First-principles data

PtZr$_{2}$Si$_{2}$ (P4/mbm), substitutional Ir impurity at the Pt site (Ir$_\text{Pt}$), 1 out of 6 by DFT (r2SCAN) -> substitution energy -0.1 eV
Rh$_{2}$Cr$_{2}$C (10$\bar{1}$1) surface (R$\bar{3}$m), slab thickness = 9.3 Å by MACE-MPA-0 (machine-learned potential) -> specific surface energy 2.2 J/m2